| Crystal | System | Method | Remark | (+2/+1) charge transition level above the VBM of 4H-SiC [eV] | (+1/0) charge transition level above the VBM of 4H-SiC [eV] |
|---|---|---|---|---|---|
| near-interface V_O at the 4H-SiC(11-20)/SiO2 interface | 0.6 Å from interface 1 in a-SiO2, coordinated by 2 Si | TASK | one site in one model; one charge is only metastable; the same calculation in HSE06 missed its lab check | -0.42 | -0.17 |